DFT results

Within transition-state theory on rev-vdW-DF2//r2SCAN+rVV10 (no better than guessing on published processes), the initial uptake of MoCl5 after the inhibitor dichlorodimethylsilane (100 Pa; a layer with a one-molecule gap in each cell wherever it stays) on bare TiN(100) surface versus an amorphous SiO$_2$ surface with 4.1 OH per nm² (precursor supplied at 10 Pa) (remark: this method missed its lab check on sticking probabilities; first steps on ideal surfaces, not a film's selectivity; one patch of a glass that a learned potential made; the slab has a lower form; this approach missed its lab check on selectivity; uptake on SiO2 may be too low; uptake on TiN(100) may be too high) is found to have a log10 of the uptake rate on TiN(100) over that on SiO2 (250 °C) of 2.0, a log10 of the uptake rate on TiN(100) over that on SiO2 (400 °C) of 2.5 and a log10 of the uptake rate on TiN(100) over that on SiO2 (550 °C) of 2.8.